DFT results

O interstitial in amorphous Ga-Zn-O (Ga:Zn = 1:2), at a site where it rests at charge 0 as a peroxide ion, with O bonded to Zn at 1.97 Å, Zn at 2.04 Å, Zn at 2.20 Å, and O bonded to Zn at 2.01 Å, Ga at 2.20 Å, Zn at 2.50 Å, Fermi level at the conduction band minimum, against ½O2 by HSE06 (relaxed in HSE06) (remark: a learned potential made the glass; not checked against measurements, and a related check on crystals missed; one site in one model) => energy required to form the defect in charge state 0 0.41 eV, energy required to form the defect in charge state -1 -0.23 eV
methylated amorphous SiO2 (a model of SiOCH), with 2.8 Si-CH3 and 1.4 OH per nm², reaction O-H* + Ru(tmm)(CO)3 → O-Ru(CO)3(tmm·H)* (Ru(tmm)(CO)3 = tricarbonyl(trimethylenemethane)ruthenium) at a full inhibitor layer of butyltrihydroxysilane (bound by Si(nBu)(OH)3 → SiC4H11O3* + H*; 2.8 per nm²), 1.45 nm² cell, gas at 10 Pa by transition-state theory on rev-vdW-DF2//r2SCAN+rVV10 (remark: not checked against measurements; from a constrained structure, not a true saddle; one patch of a glass that a learned potential made; the product can fall back, so it assumes a further step that takes 1 s; the slab may have a lower form; the true top may be higher; with estimated vibrations) => log10 of the net rate per site in s⁻¹ at 150 °C, ignoring competing reactions -28.2, log10 of the net rate per site in s⁻¹ at 250 °C, ignoring competing reactions -25.5, log10 of the net rate per site in s⁻¹ at 350 °C, ignoring competing reactions -23.6
post-reaction complex for the gas-phase ligand metathesis TiBr4 + AlH(CH3)2 → TiHBr3 + Al(CH3)2Br, spin-zero state by PBE0-D3(BJ)//ωB97X-D3(BJ) (remark: not checked against measurements) => ΔH(298 K) relative to separated reactants -80.8 kJ/mol
reaction H2* + Cl* → HCl* + H* on Rh(111) precovered with 6.0 I per nm², in-plane cell area 1.01 nm² by RPBE//rev-vdW-DF2 (remark: DFT didn't follow the whole path) => Ea relative to separately adsorbed reactants 0.99 eV, ETS − E(separately adsorbed products) 1.00 eV
bare Ru(0001), surface Ru atom (bonded to 9 Ru, and to C of the adsorbate; level with the adsorbate-free surface's top heavy atom; one of 2 alike) beside intact adsorbed hexafluorobutadiene, coverage 0.99 per nm² by r2SCAN ΔSCF on r2SCAN+rVV10 geometries (remark: its lab check passed, but had no case like this) => Ru 3d5/2 core-level binding energy relative to EF (calibrated against one experimental peak) 279.64 eV, Ru 3d5/2 CLS relative to the substrate component -0.35 eV, initial-state contribution to the Ru 3d5/2 core-level shift relative to the substrate peak -0.34 eV, screening component of the substrate-referenced ruthenium 3d5/2 binding-energy shift -0.01 eV
an O vacancy holding one H in amorphous In-Ga-Zn oxide (In:Ga:Zn = 2:1:2), charge 0, with H bonded to Ga at 1.68 Å, Ga at 1.89 Å, and 2.56 Å from the nearest O by r2SCAN (remark: a learned potential made the glass) => H Bader charge -0.46 e
gas-phase dissociation SnMe(NH2)3⁻ → SnMe(NH2)2⁻ + NH2 by ωB97M-V//ωB97X-D3(BJ) (remark: not checked against measurements; the ion is at best metastable) => energy change on dissociation at 0 K 1.17 eV
formation of the SiH2F⁺/H⁻ ion pair in electron collisions with free SiH3F molecules by ωB97M-V//ωB97X-D3(BJ) (remark: not checked against measurements) => thermodynamic energy threshold E_thr at 0 K 11.20 eV